Calculated properties

rev-vdW-DF2 predicts that the reaction Hf(CH3O)(MeCp)(CH3)* → Hf(CH3O)(MeCp)* + CH3* on Hf/N-terminated HfN(100) (remark: this method missed its lab check; the saddle has no imaginary mode on a rigid slab) has an activation barrier from the adsorbed reactant of 0.70 eV.
r2SCAN meta-GGA gives Al substituting for Ni at the coincidence interface of Si-terminated NiSi2(111) with Ta-terminated WC-type TaN(0001) (most stable site, one solute atom per 0.88 nm², matched at 7:12 surface cells, rotated by 10.9°, TaN strained by -1% and -1%) (remark: an idealized interface, with no sites tried inside the TaN) a shortest Al-Si distance from the solute of 2.44 Å, a shortest Al-Ta distance from the solute of 2.75 Å, a Bader charge of the Al solute of 1.80 e and a Voronoi volume of the Al solute of 15.6 Å³.
HSE06 hybrid DFT predicts that the N–Al complex (NO–AlY) in bixbyite Y₂O₃ (charge 0, spin 1/2, on the Y site with 6 O at a mean 2.28 Å, about C1 symmetry, nucleus: O with 4 Y at 2.23 to 2.34 Å, 3.14 Å from the atom with the most spin) has a net p spin on the atom (in its PAW sphere) of 0.015 electrons.
r2SCAN+rVV10 on rev-vdW-DF2 geometries predicts that an ordered monolayer of the carboxylic acid C7HF5O2 (R-COOH → RCOO* + H*, R = pentafluorophenyl, H* on a surface anion) on unpassivated (110) face of rutile-structured SnO₂ (molecules packed at 1.86 per nm², 2 to a cell) (remark: this kind of calculation missed its lab check; sensitive to the slab's thickness; such changes were mostly too negative) has a change in work function on coating (the step in the vacuum level, with no band bending) of -1.13 eV.
HSE06 hybrid DFT gives S replacing O (SO) in ZrPbO₃ in Pbam (on the 4f site coordinated by 2 Zr at 2.05 Å on average) (remark: an unsure finite-size correction; a lower state may be missing; the host's gap is unsure) a transition level above valence band (+6/0) of 1.11 eV and a transition level below conduction band (+6/0) of 2.81 eV.
r2SCAN+rVV10 gives a free-standing (-111) film of 6 cation layers cut from monoclinic (P21/c) Hf0.5Zr0.5O2 (Hf and Zr in alternate planes, 2×1 cell, bare, doped with 2 La for Hf and 1 O vacancy per 88 Å² cell, dopants in the outermost cation layer) (remark: not checked against measurements; the k-mesh can miss a band edge) an ionisation energy (face near the dopants) of 6.00 eV, an ionisation energy (far face) of 6.84 eV, an electron affinity (face near the dopants) of 2.05 eV, an electron affinity (far face) of 2.89 eV and a calculated band gap (counting any surface states) of 3.95 eV.
HSE06 hybrid DFT predicts that the O–Ti complex (Oᵢ–Ti(Hf)) in o-HfO₂ in Pca2₁ (charge -1, spin 1/2, about C1 symmetry, nucleus: O with 3 Hf at 2.06 to 2.15 Å, 2.44 Å from the atom with the most spin) (remark: this charge is never the stable one; the electron may be partly the host's own) has a net p spin on the atom (in its PAW sphere) of 0.031 electrons.
ωB97X-D3(BJ) predicts that the reactant complex of the gas-phase ligand exchange Ti(N(CH3)2)2Cl2 + BH3 → TiH(N(CH3)2)2Cl + BH2Cl (2S+1 = 1) has a B-Cl distance (bond that the reaction forms) of 2.18 Å and a B-Cl Mayer bond order (bond that the reaction forms) of 0.46.
ωB97X-D3(BJ) gives the transition state of the gas-phase protolysis Cu(iPr-amd) + (CH3)2NNH2 → Cu(CH3N(CH3)NH) + HiPr-amd (singlet path; HiPr-amd: N,N'-diisopropylacetamidine, iPr-amd: N,N'-diisopropylacetamidinate) a H-N distance (forming bond) of 1.30 Å and a H-N Mayer bond order (forming bond) of 0.45.
rev-vdW-DF2 predicts that an ordered monolayer of C6H6O (R-OH → RO* + H*, R = phenyl, H* on a surface anion) on clean wurtzite ZnO(101̄0) slab (molecules packed at 3.98 per nm², 2 to a cell) has a mean number of bonds to the surface of 1.5 per molecule, a mean bond length from the molecule's O to the surface's Zn of 1.95 Å and a bond length from the molecule's C to the surface's Zn of 2.23 Å.
r2SCAN+rVV10 with HSE06 band edges predicts that an O interstitial defect (Oᵢ) in orthorhombic Sb₂Se₃ (growth conditions chosen to minimise the dopant's formation energy, O chemical potential -2 eV referenced to the element) (remark: a lower state may be missing; not checked against measurements) has a formation energy with Fermi level at valence band top (charge +2) of 0.82 eV, a formation energy with Fermi level at valence band top (charge +1) of 1.36 eV, a formation energy with Fermi level at valence band top (charge 0) of 1.46 eV, a formation energy with Fermi level at valence band top (charge -1) of 2.30 eV, a formation energy with Fermi level at valence band top (charge -2) of 2.37 eV and a formation energy with Fermi level in mid gap of 0.95 eV.
HSE06 hybrid DFT predicts that the Ge–B complex (GeAl–BAl) in w-AlN (charge 0, spin 1/2, about C1 symmetry, nucleus: N with 1 B at 1.58 Å, 2 Al at 1.93 to 1.95 Å and 1 Ge at 2.08 Å, 2.08 Å from the atom with the most spin) (remark: this charge is never the stable one) has a principal ¹⁴N hyperfine value (smallest in size) of 86.6 MHz, a principal ¹⁴N hyperfine value (middle in size) of 87.0 MHz, a principal ¹⁴N hyperfine value (largest in size) of 118 MHz and a core-polarization part of the isotropic ¹⁴N hyperfine coupling of -9.14 MHz.
r2SCAN+rVV10 gives the reaction Si-C + HBr → Si-Br + H-C of one molecule with one Si-C bond in amorphous hydrogenated silicon carbide (a-SiC:H) containing 42 at.% hydrogen (Si₄₀C₄₄H₆₀ model) (at one 1.9 Å bond picked for a low transition state, with the attacked Si bonded to 4 C, and the leaving C to 4 Si at angles of 84°, 104° and 136° to the bond, before the molecule comes) (remark: the glass is a bond-switching model) a Bader charge of the attacked Si of 2.78 e and a Bader charge of the leaving C of -2.71 e.
r2SCAN meta-GGA predicts that a H interstitial defect (Hᵢ) in tetragonal SnO (charge +1, C1 but nearly Cs symmetry, local vibrational mode: the 3rd highest of 3, a bend or wag of H across its bond to O) (remark: the structure may be metastable in r2SCAN) has a share of the mode's kinetic energy (on the defect's H) of 0.94, a share of the mode's kinetic energy (on an O 0.99 Å from the defect's H) of 0.04 and an angle of the motion from the c axis (for the defect's H) of 48 degrees.
HSE06 (partly with r2SCAN force constants) + T-matrix gives W replacing B (WB) in zinc blende BP (in the q = -1 charge state) (remark: not checked against measurements; from a small supercell, whose images affect the defect strongly) a lowest resonant phonon-scattering frequency (sharp or broad, from the scattering phase shifts) of 3.2 THz.
r2SCAN meta-GGA gives V_O near the m-ZrO₂(001)/a-SiO₂ interface (d = 5.9 Å from interface 2 into the monoclinic ZrO₂ layer, site with 3 Zr nearest neighbours) (remark: one site in one model; the same calculation in HSE06 missed its lab check) a transition level above valence band of monoclinic ZrO2 (+2/+1) of 3.01 eV and a transition level above valence band of monoclinic ZrO2 (+1/0) of 3.45 eV.
r2SCAN on r2SCAN+rVV10 geometries predicts that one Ne atom in amorphous Al₂SiO₅ network (at one cell's bottleneck, in a ring of 2 Al, 3 Si and 5 O atoms, centred 1.62 Å from the nearest atom of the undisturbed glass, closest contact Ne to O 2.20 Å) (remark: not checked against measurements; a learned potential made the glass) has a barrier to permeation (highest point of the easiest path through the glass, relative to the free gas) of 1.77 eV and a barrier to diffusion (highest point of the easiest path through the glass, relative to the lowest site) of 1.62 eV.
r2SCAN meta-GGA predicts that an O atom (bonded to 3 In and 1 Zn; 3.30 Å from the defect) at an O vacancy holding one H (charge -1; as H on metal; the missing O was bonded to 3 In; nearest metals In at 1.8 Å, In at 2.1 Å, In at 2.7 Å, In at 3.5 Å and In at 3.6 Å) in amorphous ternary oxide containing indium and zinc in a mole ratio of 2 to 1 (remark: such values missed their lab check; a learned potential made the glass; it may ionize in a larger cell; metals trap two of the electrons, and in HSE06 such forms are almost never as stable as charge +1) has a quadrupole coupling C_Q of ¹⁷O of 1.84 MHz and a field-gradient asymmetry η of 0.87.
r2SCAN meta-GGA gives the recoil ejection of GeHCl2 from the surface of clean Ge(100)-p(2×2) (buckled dimers) + 6.3 HCl/nm² (surface-normal impulse toward the vacuum on all of GeHCl₂, linked to the slab by 1 Ge–Ge bond, its Ge located 1.80 Å below the uppermost atom, 1.28 nm² cell at 0 K) (remark: on a coarse k-mesh that may miss the band edges) a calculated band gap of the slab (before the kick) of 1.54 eV.
r2SCAN+rVV10 gives Pt_6/β-Si₃N₄(101̄0), NH₂ density 4.5 nm⁻², NH density 4.5 nm⁻² (without surface reaction) (remark: this method missed its lab check; an atom lies within the surface; a lower flat form between the capping groups may have been missed; rests on an intact structure that is metastable against reacting with the surface; the flat form isn't level) an energy of the heaped or upright form less the flat-lying form of 0.51 eV.
PBEsol on HSE06 geometries predicts that the Cr–Au complex (Crᵢ–Au(Si)) in diamond cubic Si (charge -1, spin 2, about Cs symmetry, nucleus: Si with 4 Si at 2.32 to 2.42 Å and 1 Cr at 2.51 Å, 2.51 Å from the atom with the most spin) (remark: not a gapped ground state in this method; sensitive to the k-mesh; the isotropic part lacks core polarization) has an isotropic ²⁹Si hyperfine coupling a of 5.95 MHz and an axial ²⁹Si hyperfine coupling b (A∥ = a + 2b) of 1.29 MHz.
rev-vdW-DF2 predicts that the reaction Ni(Me-amd)2* → Ni(CH3NC(CH3)NCH2)(Me-amd)* + H* on Ni/Si-terminated NiSi(111) precovered with 1.3 Me-amd per nm² (1.54 nm² cell, Me-amd: N,N'-dimethylacetamidinate) (remark: this method missed its lab check on clean surfaces' barriers) has an activation barrier from the adsorbed reactant of 0.94 eV, an energy of the transition state relative to the gas-phase reactant of -3.29 eV and an energy of the transition state less that on the clean surface, both relative to the gas of 0.18 eV.
r2SCAN meta-GGA gives an O atom (bonded to 3 Ga; 3.35 Å from the defect) at an O vacancy (charge 0; the missing O was bonded to 3 Ga; nearest metals Ga at 1.5 Å, Ga at 1.7 Å, Ga at 2.4 Å, Ga at 3.1 Å and Ga at 3.4 Å) in amorphous Ga-Zn oxide (Ga:Zn = 5:1) (remark: such values missed their lab check; a learned potential made the glass) a quadrupole coupling C_Q of ¹⁷O of 5.84 MHz and a field-gradient asymmetry η of 0.51.
rev-vdW-DF2 predicts that Si₂H₆* + Br* → SiH₃SiH₂* + HBr* at the Si-terminated (110) facet of Mo₃Si with 7.4 Br per nm² already preadsorbed (supercell area of 1.35 nm²) (remark: this method missed its lab check on clean surfaces' barriers; the layer rearranges into a higher form than its reference, and a lower one may exist; an adsorbed state may be short-lived; the barrier may be too low, as DFT didn't follow the whole path) has a reverse activation barrier from the separately adsorbed products of 1.08 eV.
RPBE//r2SCAN+rVV10 gives the reaction Al* + 3 F* + CH3COOH(g) → Al vacancy + AlF2(CH3COO)(g) + HF(g) at a top Al atom (originally bonded to 3 F and 3 O) on fluorinated (0001)-oriented alpha-phase Al₂O₃, fluorine areal density 10.2×10¹⁴ cm⁻² (reconstructed surface, 1.37 nm² cell) (remark: r2SCAN+rVV10 missed its lab check on which materials etch; the surface has many rebuilt forms, and lower ones may exist) an overall reaction energy per atom removed of 2.47 eV.
harmonic transition-state theory on optB88-vdW//rev-vdW-DF2 gives H transfer to the surface (SiH₃CH₃* → SiH₂CH₃* + H*) on the Si-terminated NiSi₂(111) slab with a preadsorbed Ni layer of 15.6 atoms nm⁻² (supercell area of 1.15 nm²) (remark: the same calculation in rev-vdW-DF2 missed its lab check on clean surfaces' barriers) a log10 of the forward rate constant in s⁻¹ (200 °C) of 11.6, a log10 of the forward rate constant in s⁻¹ (300 °C) of 11.8, a log10 of the forward rate constant in s⁻¹ (400 °C) of 11.9, a log10 of the backward rate constant in s⁻¹ (300 °C, per site at unit coverages) of 13.1 and a log10 of the reaction probability per collision from the gas (300 °C) of 0.0.
HSE06 on r2SCAN geometries predicts that a Ga atom (bonded to 5 O at 1.88 to 2.06 Å) in amorphous ternary oxide containing indium and gallium in a mole ratio of 1 to 5 (defect-free, melt-quenched sample 5) (remark: such values missed their lab check; a learned potential made the glass) has a quadrupole coupling C_Q of ⁷¹Ga of 19.1 MHz.
r2SCAN+rVV10 predicts that a Cl atom (bonded to Ti of the surface; one of 2 alike) of reacted SOCl2 (split into S (on Si and Ti), O (on Si and Ti) and 2 × Cl (on Ti)) on bare C54-TiSi2(001) (coverage 0.64 per nm²) (remark: the thin slab distorts; the surface is metastable, as it has a lower form; other products may be lower) has a bond length Cl-Ti (to the surface) of 2.26 Å and a height above the adsorbate-free surface's top heavy atom of 2.4 Å.
LAK on r2SCAN geometries predicts that α-Ga₂O₃ (R-3c) doped with Cl on 4.17% of the O sites (2.6×10²¹ cm⁻³) (periodically repeated neutral dopants, lattice constants fixed at the undoped r2SCAN values, no SOC) (remark: not checked against measurements) has a number of free electrons per dopant of 1.
DFT (PBEsol) gives rutile-type TiO₂ with 2 substitutional La on the Ti sublattice and 2 interstitial Li per 8-formula-unit cell (most stable configuration found, cell and ions fully relaxed, P1 symmetry, ideal rutile axes (a ≤ b)) (remark: the same calculation in r2SCAN+rVV10 missed its lab check; the rutile cell is partly reconstructed; undoped rutile TiO2 comes out much too soft) a soft-mode frequency along a of 213 cm-1, a soft-mode frequency along b of 165 cm-1, a soft-mode frequency along c of 222 cm-1, a soft-mode share of the ionic permittivity along a of 0.09, a soft-mode share of the ionic permittivity along b of 0.07 and a soft-mode share of the ionic permittivity along c of 0.08.
DFT-LDA gives Y-doped, O-deficient tetragonal HfO₂ (P42/nmc) with Y on 12.5% of cation sites and compensating vacancies on 3.12% of O sites (epitaxially strained to the (111) plane of the polar phase at -2% biaxial strain, in its own lowest-energy orientation, single Hf₂₈Y₄O₆₂ SQS) (remark: not checked against measurements; the tetragonal cell is distorted, and is tetragonal only on average) a shortest edge of the pseudocubic cell of 5.036 Å, a middle edge of the pseudocubic cell of 5.045 Å and a longest edge of the pseudocubic cell of 5.054 Å.
PBEsol ΔSCF on r2SCAN+rVV10 geometries predicts that a Cl atom (bonded to Ge, and to Ti of the surface; one of 4 alike) of intact adsorbed GeCl4 on bare (100) face of TiN (at a coverage of 0.86/nm²) (remark: its lab check passed, but had no case like this; partly dissociated, with a bond stretched by over 18%) has a core-level Cl 2p3/2 binding energy (from the Fermi level, calibrated to one measured line) of 198.81 eV.